DFT results

[HSE06] CaSnS2 in P4/mmm: atomic volume = 24 Å³ per atom
[PBE0] Sn2Si5C in I-4, +1.2% equibiaxial strain in (001): computed VBM–CBM gap = 1.4 eV
[TM] Pt4NiCu5 in P4/mmm, -1% equibiaxial strain in (001): magnetic moment = 0.1 μB per atom
[TPSS] Rb2KRuF6 in Fm-3m: computed VBM–CBM gap = 0.0 eV
[r²SCAN] W2Co3Ag3 in Amm2, shear strain of +2.25% between the [100] and [001] directions: density of states within about 0.2 eV of the Fermi energy = 0.969 states/eV per atom, strain energy = 1.167 meV/atom, shear stress component = 1.156 GPa
[LDA] Ti2NbB4 in Immm: computed VBM–CBM gap = 0.0 eV
[PBEsol] PtMnPb2O6 in R-3: magnetic moment = 0.3 μB per atom
[HSE06] LiLaTe2 in R-3m: atomic volume = 32 Å³ per atom
[PET-OMat-S (machine-learned potential)] Cr3Co in Pm-3n: atomic volume = 11 Å³ per atom
[r²SCAN] TiGeO4 in I41/amd: stiffness matrix element C33 = 358.6 GPa, stiffness matrix element C44 = 81.29 GPa, ν (Hill average) = 0.350, v_L (polycrystal) = 8.206 km s⁻¹, v_t (polycrystal) = 3.942 km s⁻¹, elastic-constant Debye temperature T_D = 602.3 K
[GLLB-SC] 2H-gallium monophosphide: directional harmonic mean hole mass ⟨1/m_h*⟩⁻¹ = 0.302 mₑ; vs observed: GaP (zincblende, F-43m): hole mass 0.5 m_e (300 K)
[PBEsol] ScTi3Bi2P2 in P-6m2, P3m1 chemical order, 28% hetero-pairs: atomic volume = 19 Å³ per atom
[SCAN] FeRh2In3 in P4/mmm (remark: not the ground state): computed VBM–CBM gap = 0.0 eV
[PBEsol] Hf2OsPdP2 in P-4m2: stiffness matrix element C33 = 214.4 GPa, stiffness matrix element C44 = 64.09 GPa, ν (Hill average) = 0.364, v_L (polycrystal) = 4.643 km s⁻¹, v_t (polycrystal) = 2.144 km s⁻¹, elastic-constant Debye temperature T_D = 276.8 K
[PBEsol] Mg2Ti3GaO8 in R-3m: magnetic moment = 0.1 μB per atom
[PBEsol] ZnSnSeTe in I-4m2: density of states within about 0.2 eV of the Fermi energy = 0.277 states/eV per atom